Calculated properties

- gaseous InEt(hmds), name: (bis(trimethylsilyl)amido)(ethyl)indium: G0W0@ωB97X-D3(BJ)//ωB97X-D3(BJ) (remark: not checked against measurements) binding energy of occupied level 1 counted down from the HOMO, degenerate levels counted once 7.0 eV, binding energy of occupied level 2 counted down from the HOMO, degenerate levels counted once 8.5 eV, binding energy of occupied level 3 counted down from the HOMO, degenerate levels counted once 8.8 eV, binding energy of occupied level 4 counted down from the HOMO, degenerate levels counted once 8.9 eV, binding energy of occupied level 5 counted down from the HOMO, degenerate levels counted once 9.5 eV, binding energy of occupied level 6 counted down from the HOMO, degenerate levels counted once 10.6 eV
- α-cristobalite SiO2(101) with 4.9 single silanols per nm², band of the O-H stretch of hydrogen-bonded OH bonded to Al and Si (one mode per cell) at the reacting site after the step O-SiMe3* + AlMe3 → O-AlMe2* + SiMe4 (earlier: SiMe3(NMe2) binds at O-H and loses NMe2 as HNMe2), 1.6 nm² cell: PBEsol (remark: the product may have lower forms) average length of the bonds undergoing the stretching vibration 0.999 angstrom
- amorphous SiO2 on amorphous InGaZnO4, O atom (bonded to 1 Si at 1.68 Å and 2 In at 2.11 to 2.29 Å; 2.8 Å from the defect's centre; 0.3 Å into the amorphous SiO2 from the interface) at an O vacancy with added Cl (charge +1; 1.5 Å into the amorphous InGaZnO4 from the interface) in a stack: PBEsol ΔSCF on HSE06 geometries (remark: atoms' shifts narrowly missed their lab check; one small model of the interface; includes this model's interface dipole) O 1s binding energy shift relative to the average inside the defect-free amorphous InGaZnO<sub>4</sub> 1.71 eV, initial-state (IS) core-level shift ΔE<sub>IS</sub> of O 1s, with the mean binding energy inside the defect-free amorphous InGaZnO<sub>4</sub> taken as zero 1.20 eV, final-state term in ΔE<sub>B</sub>(O 1s), taking the interior mean of the defect-free amorphous InGaZnO<sub>4</sub> as zero 0.51 eV
- TiN(111), with a full layer of O in the places of the next N, and H on one O in three: r2SCAN+rVV10 (remark: an idealized termination) ε<sub>d</sub> − E<sub>F</sub> of surface-layer Ti 0.75 eV
- hexagonal boron nitride, defect pair of a N-on-B antisite defect and Al replacing B, at the measured lattice, charge -1, spin 1/2, about C1 symmetry, nucleus: N with 2 B at 1.41 Å and 1 Al at 1.80 Å, 3.4 Å from the atom with the most spin: r2SCAN on HSE06 geometries (remark: this charge is never the stable one; a lower, rearranged state exists; in a test radical the isotropic part was over 25% off the all-electron value) ¹⁴N isotropic hyperfine coupling constant 12.9 MHz, axial part b of the ¹⁴N hyperfine interaction (A∥ = a<sub>iso</sub> + 2b) 2.72 MHz
- bond cleavage in H<sub>2</sub>O* yielding OH* and H* on the (211) facet of Rh after preadsorption of 1.7 C5H4Et per nm², slab cell with a surface area of 1.78 nm²: harmonic transition-state theory on rev-vdW-DF2 (remark: this method missed its lab check on clean surfaces' barriers) log10 of the forward rate constant in s⁻¹ at 200 °C 6.9, log10 of the forward rate constant in s⁻¹ at 300 °C 7.9, log10 of the forward rate constant in s⁻¹ at 400 °C 8.6, log10 k<sub>b</sub> (s⁻¹ per site, unit coverages) at 300 °C 3.8
- NH<sub>2</sub>O⁻ attack on the germanium model cluster GeH(GeH<sub>3</sub>)<sub>2</sub>-H in water with cleavage of the Ge–H bond, 3 added explicit waters, c(etchant) = 1 mol/L, along the associative path: ωB97M-V/SMD//B3LYP-D4 (remark: this method missed its lab check; no saddle was found, so a constrained structure stands in for it) G<sub>rel</sub> of the 1st TS (forming Ge–O bond, 25 °C, zero at separated reactants) 66.3 kJ mol⁻¹
- alpha-aluminum oxide (space group #167), Tc replacing Al, charge -1, spin 1/2, about C3 symmetry, nucleus: Al with 6 O at 1.81 to 1.99 Å, 3.52 Å from the atom with the most spin, mean of 3 alike: PBEsol on HSE06 geometries (remark: the isotropic part lacks core polarization) a<sub>iso</sub>(²⁷Al) -1.63 MHz, b(²⁷Al) = (A<sub>∥</sub> − A<sub>iso</sub>)/2 0.39 MHz